DFT results

Ge8 O32 Pd1 Zr7 (C2); r²SCAN; ρ: 6.06 g/cc; energy relative to competing phases: 49 meV atom⁻¹; crystal binding energy relative to isolated atoms: 6.00 eV per atom
Pt1 Sc2 Si3 (Fmmm); r²SCAN (remark: 68% if the elements aren't told apart); surface area fraction of the dominant form on the equilibrium crystal shape: 58 %
As2 Sc3 Se1 (P-3m1); r2SCAN+rVV10; formation energy: -1.74 eV per atom
alpha-PbO2-type stannic oxide (Pbcn), C_i; r2SCAN, against HSE06's band edges; min(E_T − E_V, E_C − E_T) for the deepest defect level: 0.99 eV